Fe4Co (space group I4/m) by PBE → mean density of states in a window of roughly ±0.4 eV centred on EF 0.697 states/eV per atom, spin polarization ratio near the Fermi energy -1.61 %, maximum local spin moment 2.550 μB
ordered Hf0.75Ti0.25N (space group No. 221), neutral titanium-site vacancy, 32 atoms/cell by PBEsol → mean density of states in a window of roughly ±0.4 eV centred on EF 0.352 states/eV per atom
CuCoAl2 (space group No. 123), aluminum-site manganese, doped with 25% manganese by r2SCAN → mean density of states in a window of roughly ±0.4 eV centred on EF 0.331 states/eV per atom, spin polarization ratio near the Fermi energy -1.84 %, total spin magnetic moment of the cell 5.797 μB, maximum local spin moment 3.635 μB
ordered Sn0.5Ge0.5 (space group No. 166), tin-site antimony, 1-in-14 replacement by optB88-vdW → mean density of states in a window of roughly ±0.4 eV centred on EF 0.198 states/eV per atom
HfZrTaN3 (space group C2) by PBEsol → mean density of states in a window of roughly ±0.4 eV centred on EF 0.333 states/eV per atom
C15 Pd2Ca by PBE → mean density of states in a window of roughly ±0.4 eV centred on EF 0.509 states/eV per atom
MoHfN2 (space group No. 174), hafnium-site zirconium (3-fold site), doped with 16.7% zirconium by r2SCAN → mean density of states in a window of roughly ±0.4 eV centred on EF 0.196 states/eV per atom
W7Ti (space group No. 65) by r2SCAN → mean density of states in a window of roughly ±0.4 eV centred on EF 0.543 states/eV per atom
TaC (space group I4/mmm), B substituting for C, under -1.6% of biaxial strain in the (001) plane, 1 in 16 by PBEsol → mean density of states in a window of roughly ±0.4 eV centred on EF 0.312 states/eV per atom
Ta3Hf3Ti2Si8 (space group Pmm2) by PBEsol → mean density of states in a window of roughly ±0.4 eV centred on EF 0.522 states/eV per atom
CuAu-ordered Ga2SbAs (space group P-4m2) by PBEsol (remark: doubtful) → mean density of states in a window of roughly ±0.4 eV centred on EF 0.030 states/eV per atom
Al8AgCuNi2Pt4 (space group No. 44) by PBE → mean density of states in a window of roughly ±0.4 eV centred on EF 0.294 states/eV per atom, enthalpy of mixing ΔH_mix from the Amm2 end members Pt2NiCuAl4 and Pt2NiAgAl4 6.510 meV atom⁻¹